Calculated properties

Q: What does PBE give for ordered Ge2.5Si0.5N4 [#6] (-2.4% biaxial strain in the (001) plane)?
A: The computed smallest direct gap is 2.730 eV.

Task: estimate the GW (G0W0@PBEsol) result for ordered Cd0.5Zn0.5Te [#156] (-2.4% biaxial strain in the (0001) plane).
Answer: computed band gap 1.3 eV

Task: estimate the PBE result for CuCo2Te4 [Fd-3m].
Answer: formation energy -0.2 eV per atom

Q: What does PBE give for Sn3Ge4C [P3m1] (-1.5% biaxial strain in the (10-10) plane)?
A: The volume is 24 Å³ per atom.

Task: estimate the WC result for CsKAgInCl6 [P4/nmm] (remark: doubtful: it includes the strain energy of another functional's geometry).
Answer: formation energy -1.4 eV per atom

Q: What does PBEsol+U give for β-sodium gallate?
A: The computed smallest direct gap is 2.755 eV.

Task: estimate the Stillinger-Weber (force field) result for Cd6S3SeTe2 [#156] (-1.5% uniaxial strain along [11-20]).
Answer: energy relative to the unstrained cell 1.472 meV/atom and uniaxial stress, positive in tension -1.124 GPa

Task: estimate the PBE0@PBE result for LaAlInN3 [#156] (on the lattice of YAlInN3).
Answer: computed smallest direct gap 2.174 eV

Q: What does BLYP give for niobium diarsenide (NbAs2) [#205]?
A: The density of states within about 0.4 eV of the Fermi level is 1.300 states/eV per atom and the energy relative to the C2/m structure is 515.7 meV/atom.

Q: What does rigid-ion Morse (force field) give for rutile GeO2 [P42/mnm] (-1% biaxial strain in the (001) plane)?
A: The energy relative to the unstrained cell is 3.053 meV/atom and the mean in-plane stress, positive in tension is -5.311 GPa.

Q: What does r2SCAN give for lithium oxide (Li2O) [#225] (at 1.5 GPa)?
A: The lattice constant a is 4.548 Å, the density is 2.110 g/cm³, the mean distance to the nearest neighbour is 1.969 Å, the shortest distance from Li to its first shell of neighbours is 1.969 Å, the longest distance from Li to its first shell of neighbours is 1.969 Å and the change in volume is -1.596 %.
Experimentally, Li2O (Fm-3m) at ambient pressure has a density of 2.02 g/cm³. Experimentally, Li2O (anti-fluorite, Fm-3m) at ambient pressure has a = 4.611 Å (298 K).

Task: estimate the PBEsol result for ordered Ga0.2Al0.8P [#160].
Answer: hole mass (harmonic mean over directions) 0.316 m_e

Task: estimate the LDA result for ruthenium aluminide (RuAl) [#221] (on the lattice of NiAl).
Answer: bulk modulus 389 GPa
As measured, unstrained RuAl (Pm-3m) has a bulk modulus of 208 GPa.

Task: estimate the r2SCAN result for Na3H6AsO7 [R3].
Answer: computed smallest direct gap 4.609 eV

Q: What does r2SCAN+rVV10 give for CdSnO2 [#129]?
A: The formation energy is -1.2 eV per atom.

Q: What does PET-OMat-S (machine-learned potential) give for ordered Co2Hf0.5Zr0.5Si2 [#12] (-0.8% biaxial strain in the (001) plane)?
A: The energy relative to the unstrained cell is 1.743 meV/atom and the mean in-plane stress, positive in tension is -2.629 GPa.

Task: estimate the PBE result for VTiSi2 [#65].
Answer: formation energy -0.4 eV per atom

Q: What does PBE give for Zr2Nb4C3N3 [#156]?
A: The lattice constant a is 3.106 Å, the lattice constant c is 16.37 Å, the density is 7.675 g/cm³, the mean distance to the nearest neighbour is 2.227 Å, the shortest distance from Zr to its first shell of neighbours is 2.242 Å and the longest distance from Zr to its first shell of neighbours is 2.349 Å.

Q: What does PET-OMAD-S (machine-learned potential) give for ordered CdS0.25Se0.25Te0.5 [#6] (+2.4% biaxial strain in the (001) plane, other dimensions held)?
A: The energy relative to the unstrained cell is 10.69 meV/atom and the mean in-plane stress, positive in tension is 2.244 GPa.

Task: estimate the PBEsol result for AuCu2I3 [#156] (+1.2% uniaxial strain along [11-20]).
Answer: lattice constant a 4.283 Å, lattice constant c 21.50 Å, density 6.796 g/cm³, mean distance to the nearest neighbour 2.609 Å, shortest distance from I to its first shell of neighbours 2.578 Å and longest distance from I to its first shell of neighbours 2.790 Å

Task: estimate the SevenNet-l3i5+D3(BJ) (machine-learned potential) result for ordered Sc0.25In0.25Al0.5N [#6] (+1.5% biaxial strain in the (100) plane).
Answer: volume 13 Å³ per atom

Q: What does rigid-ion Morse (force field) give for BaAl2SnO6 [#123] (at 8 GPa)?
A: The volume is 10 Å³ per atom.

Q: What does PET-OMat-S (machine-learned potential) give for ordered Mg0.375Zn0.25Cd0.375Se [#6]?
A: The shear modulus (Hill average) is 17.95 GPa, the Young's modulus (Hill average) is 47.71 GPa, the Poisson's ratio (Hill average) is 0.329, the longitudinal speed of sound in a polycrystal is 3.966 km/s, the transverse speed of sound in a polycrystal is 2.001 km/s and the elastic Debye temperature is 222.2 K.

Task: estimate the PBE result for ReSTe [#216].
Answer: formation energy -0.4 eV per atom

Q: What does PBE give for TaVSe5 [#107] (at 1 GPa) (remark: doubtful)?
A: The largest spin moment on one atom is 0.437 μB.

Q: What does LDA give for indium (In) [#220] (-3% biaxial strain in the (001) plane, other dimensions held)?
A: The energy relative to the unstrained cell is 16.56 meV/atom and the mean in-plane stress, positive in tension is -3.668 GPa.

Q: What does PET-MAD-S 1.6 (machine-learned potential) give for ordered Ta0.8Nb0.2P [#187]?
A: The elastic constant C44 is 163.4 GPa, the Poisson's ratio (Hill average) is 0.224, the longitudinal speed of sound in a polycrystal is 5.538 km/s, the transverse speed of sound in a polycrystal is 3.301 km/s and the elastic Debye temperature is 433.9 K.

Task: estimate the PBE result for silica (SiO2) [#141].
Answer: density 3.763 g/cm³, mean distance to the nearest neighbour 1.773 Å, lattice constant a 3.525 Å, lattice constant c 8.534 Å and shortest distance from Si to another atom 1.773 Å
In the lab, SiO2 (phase not stated) shows a density of 2.65 g/cm³ (crystalline).

Q: What does PET-OMat-S (machine-learned potential) give for Fe2CoPd2Ni3 [#25]?
A: The lowest optical phonon at the zone centre (negative if imaginary) is 119.3 cm⁻¹.

Task: estimate the r2SCAN result for Co3Fe [#221].
Answer: magnetic moment 2.0 μB per atom

Q: What does PBEsol give for ordered Ga0.5In1.5O3 [#6] (+3% uniaxial strain along [100]) (remark: doubtful)?
A: The hole mass (harmonic mean over directions) is 1.969 m_e.

Task: estimate the PBE+D3(BJ) result for VPt2Se4Te2 [#12] (+1.6% uniaxial strain along [010], other dimensions held).
Answer: mean distance to the nearest neighbour 2.562 Å, shortest distance from Se to its first shell of neighbours 2.527 Å and longest distance from Se to its first shell of neighbours 2.580 Å